Computed values

aqueous cleavage of the Si-O bond of Si(CH3)2(OH)-OH (a cluster model of a low-k organosilicate) by OH⁻, with 3 extra explicit water molecules and 1 M etchant, via an associative route by ωB97M-V/SMD//B3LYP-D4 (remark: this method missed its lab check; the change with temperature is unreliable) => overall free-energy barrier ΔG‡ (80 °C, largest climb from the reactants or any earlier minimum) 72.8 kJ mol⁻¹, base-10 logarithm of the per-bond Eyring rate in s⁻¹ at 80 °C and an etchant concentration of 1 mol L⁻¹ 2.1
clean monoclinic WO$_3$(001), ordered monolayer of the thiol C11H25NS (R-SH → RS* + H*, R = 11-aminoundecyl, H* on a surface anion), Γ = 3.69 molecules nm⁻², 2/cell by rev-vdW-DF2 (remark: this kind of calculation missed its lab check; such tilts were far too large; protons moved, so the layer isn't quite the equation's product) => avg. tail tilt vs. surface normal 50 degrees
monoclinic HfO2(001) between Ti3AlC(001) electrodes, Ti atom (bonded to 1 O at 2.03 Å, 1 H at 2.06 Å, 1 C at 2.13 Å and 3 Al at 2.71 to 3.05 Å; bonded to the added H; in the electrode's outer plane) at interstitial H (1.8 Å into the monoclinic HfO2(001) from the electrode's outer plane) in a stack by LAK ΔSCF on r²SCAN geometries (remark: atoms' shifts narrowly missed their lab check; one small model of the interface; the stack's own moments are left out) => Ti 2p3/2 XPS peak position in binding energy (E$_F$ = 0, calibrated to one measured peak) 454.52 eV, E$_B$(Ti 2p) − mean E$_B$(Ti 2p, defect-free electrode interior) 0.41 eV
sapphire (aluminum(III) oxide), tin replacing aluminum (SnAl), total spin moment of 1 μB in the 0 charge state and 0 μB in the -1 charge state by DD-r²SCAN (remark: one charge is never the lowest (negative U); such barriers missed their lab check, and real ones can be far lower) => classical electron trapping barrier from configuration-coordinate potential energy curves, defect charge 0 before capture 0.37 eV, Marcus activation energy for electron capture by the defect in charge state 0 0.36 eV
α-quartz SiO2 (P3221), F on O's site next to S on O's site, net spin 1 μB at charge 0 and 0 μB at charge -1, in a metastable form at charge -1 by r²SCAN + one-dimensional multiphonon theory with HSE06 coupling (remark: one charge is never the lowest (negative U); one vibration describes it poorly; from an extrapolated curve; other routes probably dominate; such values missed their lab check badly, and real capture can be far faster) => σ$_p$ (direct multiphonon, 300 K, q = -1) 1.8e-19 cm²
Y/Sb co-substituted rutile TiO$_2$ (1 Y and 1 Sb per 16 f.u., each replacing one Ti), space group Cm, lowest-energy configuration sampled, fully relaxed at zero pressure, a ≤ b in the parent rutile frame by PBEsol on r²SCAN+rVV10 geometries (remark: not checked against measurements; the rutile cell can't hold a distortion that may lower it) => mean Z*$_{aa}$(Ti) 6.03 e, mean titanium dynamical effective charge along the b axis 6.03 e, site-averaged BEC of Ti along c 7.25 e, mean Z*$_{aa}$(Y) 4.33 e, mean yttrium dynamical effective charge along the b axis 4.33 e, site-averaged BEC of Y along c 4.98 e
cluster of 3 Fe atoms on the bare RuAl(110) surface, lowest-energy isomer identified, without surface reaction by r²SCAN+rVV10 (remark: this method missed its lab check; the program warned about an electronic state; the slab's magnetism may be an artefact) => E$_b$ = [n E$_{adatom}$/slab − E$_{cluster}$/slab − (n − 1) E$_{slab}$]/n 0.09 eV, energy required to detach a single atom from the cluster onto the bare surface as an isolated adatom 0.13 eV, E/atom above the bulk metal 0.63 eV, binding energy per atom relative to free atoms (positive = bound) 4.25 eV
one Mg atom on suspended single-layer 1H-MoTe$_2$ with two vertically aligned Te vacancies, one per face by RPBE on r²SCAN+rVV10 geometries (remark: not checked against measurements; may not be converged; assumes that the spin changes freely; leaving the opening costs more; at its deepest site the atom has taken the place of one Mo, which it pushed off) => through-plane migration barrier across the sheet from the deepest site 0.62 eV
amorphous InGaZnO_x (In/Ga/Zn molar ratio 5/1/6), H atom (neighbours Zn at 1.59 Å (which has 3 O), Zn at 1.68 Å (4 O); nearest O at 2.30 and 2.51 Å) at an O vacancy with one H 2.5 Å away (charge -1; as H on metal; the missing O was bonded to 2 In and 2 Zn; the metals nearest to the vacant site are In at 1.6 Å, In at 1.9 Å, In at 2.5 Å, Zn at 2.5 Å and Zn at 2.8 Å) by LAK on r²SCAN geometries (remark: such values missed their lab check, which had only other elements; a learned potential made the glass; it may ionize in a larger cell; metals trap two of the electrons, and in HSE06 such forms are almost never as stable as charge +1; includes a lasting rearrangement of the glass) => NQCC C_Q for ²H 0.071 MHz, electric field gradient asymmetry parameter 0.41
adsorbate-free Al (111) facet, Cl atom (bonded to Si, and to Al of the surface; one of 2 alike) of intact adsorbed SiHCl3, surface coverage 0.91 nm⁻² by r²SCAN ΔSCF on r²SCAN+rVV10 geometries (remark: its lab check passed, but had no case like this; partly dissociated, with a bond stretched by over 18%; at best metastable, as a reacted form is lower) => Cl 2p3/2 core-level binding energy (CLBE, Fermi-level reference, aligned to one measured peak) 198.74 eV
gas-phase dissociation AlMe2(iPr-amd) → AlMe(iPr-amd) + CH3, iPr-amd: N,N'-diisopropylacetamidinato by r²SCAN-D4//ωB97X-D3(BJ) (remark: not checked against measurements) => energy required to break the bond at T = 0 K 3.38 eV
orthorhombic Si$_2$CN$_4$ (silicon carbodiimide nitride) (Aea2), yttrium replacing carbon (YC) by G0W0@r²SCAN + r²SCAN relaxation energies (remark: a charge may not be stable; less sure for a partly filled d or f shell; the host's gap may be too narrow; not converged with the cell's size; not checked against measurements) => ε(+2/+1) − E$_v$ 2.33 eV, ε(+1/0) − E$_v$ 2.66 eV
bare (010)-oriented β-Ga$_2$O$_3$ surface, Cl atom (in Cl3Hf; bonded to Hf, and to Ga of the surface; one of 2 alike) of reacted HfCl4 (split into Cl3Hf (on Ga and O) and Cl (on Ga)), surface coverage 0.73 nm⁻² by r²SCAN+rVV10 (remark: the surface is metastable, as it has a lower form; other products may be lower) => r(Cl-Hf) 2.65 angstrom, chlorine–gallium bond distance to the surface 2.25 angstrom, z − z(top heavy atom of the adsorbate-free surface) 1.8 angstrom
free-standing Hf$_{0.5}$Zr$_{0.5}$O$_2$ slab (parent phase: polar orthorhombic Pca21, orientation: (100), cation layers: 6), polar axis c, Hf and Zr in alternate planes, 1×2 cell, bare, doped with 1 La for Hf and 1 F for O per 51 Å² cell, dopants in the middle layers by r²SCAN+rVV10 (remark: not checked against measurements) => average effective coordination number (ECN) of lanthanum atoms 7.4, mean lanthanum bond length ⟨d⟩ 2.388 angstrom, average atoms-in-molecules (AIM) charge on lanthanum 2.17 e, average number of cations bonded to F 3, mean fluorine bond length ⟨d⟩ 2.240 angstrom, average atoms-in-molecules (AIM) charge on fluorine -0.80 e
clean m-ZrO$_2$($\bar{1}$11) surface with an adsorbed W_5 cluster by r²SCAN+rVV10 (remark: this method missed its lab check; reactions weren't searched for, so a lower one may exist) => energy difference E(surface bonds broken) − E(lowest intact form) -0.14 eV
Ga dangling bond (backed by two As and one O) with added O near the interface of Al2O3 on cation-terminated In0.5Ga0.5As(001), In$_{0.5}$Ga$_{0.5}$As side, 0.4 Å from interface 1, i.e. the upper (001) face of In$_{0.5}$Ga$_{0.5}$As with cation termination meeting Al$_2$O$_3$ by HSE06 hybrid DFT (remark: one site in one model; the site was built around H, so may be tight; a lower structure may be missing; the passivant also bonds to other atoms; not checked against measurements) => binding energy with respect to atomic O (positive = exothermic binding), q = +1 → +1 4.58 eV, binding energy with respect to atomic O (positive = exothermic binding), q = 0 → 0 4.36 eV, O BE w.r.t. isolated atom (Fermi level at In$_{0.5}$Ga$_{0.5}$As VB maximum, positive = bound) 4.58 eV, O binding energy E$_b$ (free-atom reference, positive if bound, E$_F$ at In$_{0.5}$Ga$_{0.5}$As midgap) 4.58 eV
Y-doped monoclinic Hf$_{0.75}$Zr$_{0.25}$O$_2$ (P21/c) with Y on 12.5% of cation sites and charge-compensating vacancies on 3.12% of O sites, zero external stress, random alloy modelled by one Hf$_{21}$Zr$_7$Y$_4$O$_{62}$ SQS by r²SCAN+rVV10 (remark: not checked against measurements) => total energy relative to the ferroelectric orthorhombic phase (Pca21) -16.3 meV per formula unit
monolayer MoTe$_2$ with an adsorbed Ta_2 cluster, lowest-energy isomer identified, without surface reaction by HSE06+D3(BJ)//r²SCAN+rVV10 (remark: the same calculation in r2SCAN+rVV10 missed its lab check; rests on an intact structure that is metastable against reacting with the surface) => E$_b$ = [n E$_{adatom}$/slab − E$_{cluster}$/slab − (n − 1) E$_{slab}$]/n 1.11 eV, energy required to detach a single atom from the cluster onto the bare surface as an isolated adatom 2.22 eV
(111) surface of germanium with one Br atop every top-layer Ge atom, etch step (*Ge)3GeBr + H2O(g) → (*Ge)3Ge(OH) + HBr(g) (H2O replacing Br), surface unit cell of 1.25 nm² by RPBE//r²SCAN+rVV10 (remark: r2SCAN+rVV10 missed its lab check on barriers) => activation energy from the adsorbed state 1.79 eV, saddle-point energy relative to the separated reactants 1.83 eV, reverse reaction barrier with the products still adsorbed 1.37 eV, effective activation energy E$_a$,eff (largest uphill climb from any state to a later one, desorption included) 1.83 eV
gas-phase dissociative ionization e⁻ + AsMe2(NEt2) → AsMe2⁺ + NEt2 + 2 e⁻ by PBE0-D3(BJ)//ωB97X-D3(BJ) (remark: not checked against measurements) => thermochemical threshold E$_{th}$(0 K) 10.11 eV
AbC AcB-stacked antiparallel bilayer PbCl$_2$ of CdI$_2$ type, stacking listed bottom to top, anions in uppercase by r²SCAN+rVV10 => vertical separation between the closest atomic planes of neighboring layers 2.674 angstrom, rigid-layer shear mode frequency 18.8 cm-1, interlayer breathing frequency ω$_{LB}$ in the rigid-layer model 26.2 cm-1
rutile (titanium(IV) oxide), magnesium–magnesium defect pair (MgTi–MgTi), charge -1, spin 1/2, about C1 symmetry, nucleus: Ti with 6 O at 1.73 to 2.14 Å, 3.98 Å from the atom with the most spin by DD-PBE0 on HSE06 geometries (remark: this charge is never the stable one) => ⁴⁷Ti Fermi contact term a$_{iso}$ -1.04 MHz, dipolar hyperfine constant T for ⁴⁷Ti (A∥ = a$_{iso}$ + 2T) -0.28 MHz, e²qQ/h of ⁴⁷Ti -31.9 MHz, spin-up minus spin-down electron count in the atom's Voronoi cell 0.001 electrons
bare monoclinic HfO$_2$($\bar{1}$11), reaction InMe2* → InMe* + Me* (further dissociation; following InMe3 → InMe2* + Me*; the grafted In is bonded to two O of the surface), 1.31 nm² surface cell by transition-state theory on rev-vdW-DF2//r²SCAN+rVV10 (remark: not checked against measurements) => log₁₀(k/s⁻¹) for barrier crossing at 100 °C -3.3, log₁₀(k/s⁻¹) for barrier crossing at 200 °C -0.2, log₁₀(k/s⁻¹) for barrier crossing at 300 °C 1.9, log₁₀(k/s⁻¹) for barrier crossing at 400 °C 3.4
β-Si$_3$N$_4$(0001) with surface Si-H and NH densities of 6.0 and 6.0 nm⁻², etch step (*N)2(*NH)SiH + HF(g) + HF(g) → (*N)2SiHF···*NH2 + HF(g) (HF adding across the Si-N back bond (to *NH), with a second HF as the proton's relay), 1.50 nm² supercell by transition-state theory on r²SCAN+rVV10 (remark: this method missed its lab check on barriers; the products lie above the transition state) => log10(k/s⁻¹) for barrier crossing from the adsorbed state at 25 °C 1.6, log10(k/s⁻¹) for barrier crossing from the adsorbed state at 250 °C 6.0, log10(k/s⁻¹) for barrier crossing from the adsorbed state at 600 °C 8.2
the gas-phase protolysis RuCl4 + HI → RuCl3I + HCl by ωB97M-V//ωB97X-D3(BJ) (remark: this method missed its lab check on transition metals' reaction enthalpies; a ground state's spin is unsure) => enthalpy change from reactants to products at 298 K -34.2 kJ mol⁻¹, reaction Gibbs energy Δ$_r$G at 100 °C and 1 bar -36.4 kJ mol⁻¹, reaction Gibbs energy Δ$_r$G at 200 °C and 1 bar -36.8 kJ mol⁻¹, reaction Gibbs energy Δ$_r$G at 300 °C and 1 bar -37.1 kJ mol⁻¹, reaction Gibbs energy Δ$_r$G at 400 °C and 1 bar -37.5 kJ mol⁻¹
amorphous InGaZnO4, Zn atom (neighbours O at 1.89, 1.89 and 2.12 Å; H at 1.65 Å; nearest metal Ga at 2.89 Å; 1.65 Å from the defect) at an O vacancy holding one H (charge 0; as H on metal; the missing O was bonded to 2 Ga and 1 Zn; nearest metals Ga at 1.7 Å, Ga at 1.8 Å, Zn at 2.0 Å, Zn at 3.8 Å and In at 3.8 Å) by HSE06 on r²SCAN geometries (remark: a learned potential made the glass; it may ionize in a larger cell; this form is never the stable one in HSE06) => spin-up minus spin-down s-electron count in the atomic PAW sphere 0.009 electrons, spin-up minus spin-down p occupancy of the atom's PAW sphere 0.014 electrons, spin-up minus spin-down d occupation in the atom's PAW sphere 0.010 electrons
clean Cu$_2$O(111) surface, O atom (bonded to C, and to Cu of the surface) of intact adsorbed acetic acid, surface coverage 0.81 nm⁻² by PBEsol ΔSCF on r²SCAN+rVV10 geometries (remark: its lab check passed, but had no case like this; another termination may be more stable; the surface is metastable, as it has a lower form; includes a rearrangement of the slab) => O 1s binding energy (referenced to the vacuum level of the adsorbate-free surface, calibrated to one measured line) 538.05 eV, O 1s binding energy shift relative to the substrate peak 2.05 eV
alpha-gallium mononitride, fluorine–manganese defect pair ($\mathrm{F_{i}}$–$\mathrm{Mn_{Ga}}$), charge -1, spin 2, about Cs symmetry, nucleus: F with 1 Mn at 1.82 Å and 2 Ga at 2.04 Å, part of the defect, 1.82 Å from the atom with the most spin by PBEsol on HSE06 geometries => spin-up minus spin-down electron count in the atom's Voronoi cell 0.021 electrons
one carbon atom introduced into the amorphous MoN structure, single cell, most stable site, Mo neighbors at 2.06, 2.12, 2.16, 2.18, 2.22, 2.31 Å, ZPE not included by r2SCAN meta-GGA (remark: not checked against measurements; a most stable site has a host atom moved to another place, and a lower one may have been missed; a learned potential made the glass) => E$_{sol}$ per atom at the most stable site, diamond reference 0.46 eV
short-circuited Rh(111)/Hf$_{0.5}$Zr$_{0.5}$O$_2$(111)/Rh(111) capacitor with the film in the ferroelectric Pca2_1 phase, 6 cation planes thick, ordered alloy, fcc Rh strained to fit the film, abrupt single-domain model, polarization counted from cubic fluorite, with 1/2 O added and 1/2 H added for each outermost cation at its top interface, polarized toward the top interface by LDA on r²SCAN+rVV10 geometries (remark: not checked against measurements) => top-interface n-type SBH change from its stoichiometric value 0.36 eV
zinc blende indium monophosphide, sulfur–magnesium defect pair (SP–MgIn), most stable configuration of each charge state by HSE06 hybrid DFT => defect relaxation volume for q = 0 -2.6 Å^3, biaxial strain coefficient of the formation energy, (001) plane, tensile strain positive, charge state q = 0 10 meV/%, strain derivative of the defect formation energy for uniaxial stress along [110] (tensile strain positive), charge state 0, minimum over defect orientations 4 meV/%, maximum ∂E$_{form}$/∂ε over orientations, uniaxial tension along [110] with lateral relaxation, charge state 0 6 meV/%
the gas-phase oxidative addition Rh(EtCp) + H2O → RhH(EtCp)(OH) by CCSD(T)//ωB97X-D3(BJ) (remark: the same calculation in ωB97M-V missed its lab check on transition metals' reaction enthalpies) => enthalpy change from reactants to products at 298 K -138.5 kJ mol⁻¹